- BaHg3O12Os2Sc2 (space group Pn-3): r2SCAN+rVV10 shear modulus 71 GPa, Young's modulus 188 GPa
- Ni3In2Bi5 intermetallic (space group P-1): r2SCAN+rVV10 volume 26.1 Å³ per atom
- Ca9Sn3O2 (space group P-3m1): DFT (r2SCAN) calculated band gap 0.32 eV
- In3Nb3W3N8 (indium niobium tungsten nitride) (space group P3), NSP calculation: DFT (r2SCAN) volume 13.3 Å³ per atom
- Sc3WO6 (scandium tungsten oxide) (space group R-3): r2SCAN+U largest atomic moment 1.46 μB, magnetisation 0.00 T, lead of parallel spins over the best other order -293 meV per magnetic atom
- CsVF3 (space group R-3m): r2SCAN+U shear modulus 29 GPa, Young's modulus 74 GPa
- Ru3Si (ruthenium silicide) (space group P6_3/mmc): DFT (r2SCAN) magnetic moment 0.45 μB per atom
- BNNp (space group Cmcm), NSP calculation: DFT (r2SCAN) shear modulus 127 GPa, Young's modulus 322 GPa
- MnF4 (manganese fluoride) (space group I4_1md): r2SCAN+U largest atomic moment 2.39 μB, magnetisation 0.61 T, lead of parallel spins over the best other order 1 meV per magnetic atom
- AlMoO3(PO4) (space group P-1): r2SCAN+rVV10 density 4.03 g/cm³, energy above competing phases 16 meV/atom, cohesive energy 5.88 eV/atom
- ThFeCo3Ir intermetallic (space group P-6m2): DFT (r2SCAN) calculated band gap 0.00 eV
- Mg4V3O7 (space group I4/mmm): r2SCAN+U shear modulus 122 GPa, Young's modulus 297 GPa
- B18Cl32Co3N18Ni4V9 (space group P3m1): r2SCAN+rVV10 (remark: the magnetic order is undecided) magnetic moment 0.12 μB per atom
- KFe4Sb12 (potassium iron antimonide) (space group Im-3): DFT (r2SCAN) formation energy -0.03 eV per atom
- MgBeTe2 (magnesium beryllium telluride) (space group Pmn2_1): r2SCAN+rVV10 formation energy -0.69 eV per atom
- Mg2Ga2O5 (space group P-3m1): DFT (r2SCAN) density 4.59 g/cm³, energy above competing phases 93 meV/atom, cohesive energy 5.02 eV/atom
- Mg2Sc3ZrON5 (space group Pm): DFT (r2SCAN) formation energy -2.07 eV per atom
- B48Ca7F12Li10Rb2 (space group P4/mmm): r2SCAN+rVV10 volume 10.0 Å³ per atom
- Co13O16 (cobalt oxide) (space group R-3m): r2SCAN+U bulk modulus 184 GPa
- rutile O2Ru, NSP calculation: DFT (r2SCAN) formation energy -1.18 eV per atom; vs observed: O2Ru (P42/mnm): formation enthalpy = -72.8 kcal/mol, or -1.05 eV/atom (298 K)
- Ni2Pd2Au intermetallic (space group P-3m1), double counting: fixed, bands: r2scan, kelvin: 600: r2SCAN+DMFT at 600 K with a fixed double counting, paramagnetic paramagnet's gap by DMFT 0.0 eV, paramagnet's largest lasting local moment along one axis by DMFT 0.60 μB, largest instantaneous local moment along one axis by DMFT 1.03 μB
- NiFe2Cl6 (nickel iron chloride) (space group P2_1): r2SCAN+U+rVV10 density 3.36 g/cm³, energy above competing phases 0 meV/atom
- Ni3Pt4 intermetallic (space group R3): r2SCAN+DMFT at 600 K with a fixed double counting, paramagnetic paramagnet's gap by DMFT 0.0 eV, largest instantaneous local moment along one axis by DMFT 1.04 μB, paramagnet's largest lasting local moment along one axis by DMFT 0.32 μB
- BiIn3Te6 (bismuth indium telluride) (space group P2_1/m): DFT (r2SCAN) calculated least direct gap 0.41 eV